DFT (LDA) run on ScSH [P-6m2], (11-20) surface, 6.9 Å film finished: ionization energy = 5.51 eV
DFT-PBEsol run on B5SbAs4 [R3m], (11-20) facet, 3.4 Å slab finished: ionization energy = 5.26 eV
hybrid DFT (HSE06) run on AgInS2 (silver indium sulfide) [Pmn2_1], (100) facet, 4.1 Å slab finished: ionization energy = 6.17 eV
DFT (r2SCAN) run on Al3InAs3Sb [R3m], (11-20) facet, 8.4 Å slab finished: ionization energy = 5.31 eV
DFT-PBEsol run on ordered GaP0.8Sb0.2 [Cm], (010) facet, 3.9 Å slab finished: ionization energy = 5.37 eV
rVV10 run on Zr2Hf3S9Te [Cm], nanosheet, 2L (remark: doubtful) finished: ionization energy = 5.39 eV
hybrid DFT (HSE06) run on Cs3VO2S2 [Imm2], (100) surface, 6.5 Å film finished: ionization energy = 4.46 eV
HLE16 run on AuSrP [P2_13], (110) facet, 9.3 Å slab finished: ionization energy = 3.26 eV
r²SCAN+SOC run on rhodium(III) oxide(II), (100) facet, 14.5 Å slab finished: ionization energy = 4.71 eV
SCAN run on IrSbTe [P2_13], (001) facet, 12.8 Å slab finished: ionization energy = 4.97 eV
HSEsol run on Cs2Se (cesium selenide), (010) thin film, roughly 10 Å in thickness, outermost Cs sites occupied by Tl finished: ionization energy = 4.70 eV
hybrid DFT (HSE06) run on Ga3N2P [Imm2], (100) facet, 8.5 Å slab finished: ionization energy = 5.99 eV
HISS run on MgCN2 [I-42d], (110) surface, 9.5 Å film (remark: doubtful: the cells may differ in a second way, such as a distortion that only some of them made, so their differences needn't come from the stated change) finished: ionization energy = 7.57 eV
r²SCAN+D3(BJ)-ATM run on Bi2Si2O7 [C2/m], (110) facet, 5.6 Å slab finished: ionization energy = 6.50 eV
HISS+SOC run on InZnNO [Pmc2_1], (010) facet, 17.4 Å slab finished: ionization energy = 6.47 eV
HSE03+SOC run on Sn2HgS3 [I4/mmm], (100) surface, 3.9 Å film (remark: doubtful: this k-mesh is coarse for a metal) finished: ionization energy = 5.89 eV
HSE03 run on AgBa2SbO6 [I4/m], (100) facet, 5.6 Å slab finished: ionization energy = 6.16 eV
TM run on Fr2Se, (110) film, about 15 Å thick, with K for the outermost Fr finished: ionization energy = 3.60 eV
HLE17 run on Mg4ZnSe5 [R3m], (11-20) surface, 4.1 Å film finished: ionization energy = 7.29 eV
DFT (r2SCAN) run on IrTaO4 [C2/m], (100) facet, 5.9 Å slab finished: ionization energy = 6.67 eV
DFT (r2SCAN) run on AcOBr (actinium oxybromide) [P4/nmm], (100) facet, 10.7 Å slab finished: ionization energy = 5.55 eV
GAM run on ScAgSnS3 [Cmcm], (010) surface, 6.8 Å film finished: ionization energy = 5.17 eV
DFT-PBEsol run on SnCdPb3S5 [R3m], (11-20) facet, 8.2 Å slab finished: ionization energy = 4.68 eV
r²SCAN+D3(BJ) run on Zn2MgN2 [P-3m1], (10-11) facet, 10.2 Å slab finished: ionization energy = 3.78 eV
DFT (r2SCAN) run on VCa3N3 [Cmcm], (001) facet, 12.5 Å slab finished: ionization energy = 2.95 eV
DFT (LDA) run on GaIn3Se2S2 [Pm], nanosheet, 2L (remark: doubtful) finished: ionization energy = 6.13 eV
HSE03 run on Sr2Nb2O7 (strontium pyroniobate) [C2/m], (110) facet, 5.6 Å slab finished: ionization energy = 7.33 eV
DFT-PBEsol run on TiHf2Mg3N6, (100) thin film, ca. 13 Å thick, in the ordered crystal's own setting, outermost Mg sites occupied by Zn finished: ionization energy = 4.25 eV
DFT-PBEsol run on LaYO3 (lanthanum yttrium oxide) [P6/mmm], (10-11) facet, 12.1 Å slab finished: ionization energy = 3.98 eV
HISS run on RuSr2KO5 [Immm], (100) facet, 7.7 Å slab (remark: not the ground state; doubtful: this k-mesh is coarse for a metal) finished: ionization energy = 4.84 eV
TASK run on Sb6SeTe8 [C2/m], nanosheet, 2L finished: ionization energy = 4.64 eV
hybrid DFT (HSE06) run on famatinite-type In0.25Ga0.75N, (100) facet, 11.6 Å slab finished: ionization energy = 4.73 eV